Computed values

CrCoB8 (C2/m, no. 12) by GGA-PBE => energy of formation -0.13 eV/atom
ZnTaO3 (Pm-3m, no. 221) by SCAN => energy of formation -2.07 eV/atom
Pb3SnTi2O9 (Pmm2, no. 25) by r²SCAN => energy of formation -2.25 eV/atom
MgMn6Ga3As3 (P-6m2, no. 187) by PET-OMat-S (machine-learned potential) => energy of formation -0.19 eV/atom
Ga8As5Sb3 (Cm, no. 8) by GGA-PBE => energy of formation -0.25 eV/atom
InAlGa2O6 (Cm, no. 8) by r²SCAN => energy of formation -2.23 eV/atom
In6P5As (P3m1, no. 156) by MACE-MPA-0 (machine-learned potential) => energy of formation -0.23 eV/atom
Cu2PbSiO4 (Pmmm) by r²SCAN (remark: doubtful: it includes the strain energy of another functional's geometry) => energy of formation -0.96 eV/atom
GeSi4C5 (I-4, no. 82) by GGA-PBEsol => energy of formation -0.14 eV/atom
Cd2Cu2S3Se (Cm, no. 8) by LAK (remark: doubtful: it includes the strain energy of another functional's geometry) => energy of formation -0.50 eV/atom
TiSnSi2O8 (P-4m2, no. 115) by SevenNet-0 (machine-learned potential) => energy of formation -2.50 eV/atom
Mn2SSe (P4mm, no. 99) by PBE+D3(BJ) => energy of formation -0.46 eV/atom
Sn5S2Se3 (C2/m, no. 12) by GGA-PBEsol => energy of formation -0.45 eV/atom
Zn3PbTe4 (P63mc, no. 186) by GGA-PBE (remark: doubtful: it includes the strain energy of another functional's geometry) => energy of formation -0.33 eV/atom
Pb2ZnTe3 (I-4m2, no. 119) by GGA-PBEsol => energy of formation -0.15 eV/atom
NbWMo2Te8 (P-6m2, no. 187) by LDA (remark: doubtful: it includes the strain energy of another functional's geometry) => energy of formation -0.20 eV/atom
BaSi6N8 (Imm2, no. 44) by GGA-PBEsol => energy of formation -1.28 eV/atom
Al2Pb (Fm-3m, no. 225) by LDA => energy of formation 0.45 eV/atom
Cd2PbGeO6 (R3, no. 146) by LAK (remark: doubtful: it includes the strain energy of another functional's geometry) => energy of formation -1.40 eV/atom
Ca2La (Fd-3m, no. 227) by MS2 => energy of formation 0.30 eV/atom
PdNi3Si4 (Pm, no. 6) by GGA-PBEsol => energy of formation -0.56 eV/atom
Cu2NI (I-4m2) by GGA-PBE (remark: doubtful: it includes the strain energy of another functional's geometry) => energy of formation 0.44 eV/atom
ScBiAl2O6 (I-42m, no. 121) by LAK (remark: doubtful: it includes the strain energy of another functional's geometry) => energy of formation -2.81 eV/atom
LaFeSe3 (Pm-3m, no. 221) by LDA => energy of formation -0.90 eV/atom
TaZrCu (I4mm) by WC (remark: doubtful: it includes the strain energy of another functional's geometry) => energy of formation 0.03 eV/atom
CoAl2 (P-3m1) by MACE-MPA-0 (machine-learned potential) => energy of formation -0.22 eV/atom
PbSiGe2 (P-4m2) by r²SCAN (remark: doubtful: it includes the strain energy of another functional's geometry) => energy of formation 0.22 eV/atom
BaCaHf2O6 (Amm2, no. 38) by revPBE => energy of formation -3.27 eV/atom
InAlPBi (P3m1) by MACE-MPA-0 (machine-learned potential) => energy of formation -0.05 eV/atom
GeGaSb3Te7 (P3m1) by GGA-PBEsol (remark: doubtful: it includes the strain energy of another functional's geometry) => energy of formation -0.14 eV/atom
FeIr2Sn3 (Cmmm, no. 65) by GGA-PBE => energy of formation -0.02 eV/atom
CdSiN2 (P-6m2, no. 187) by LDA => energy of formation 0.54 eV/atom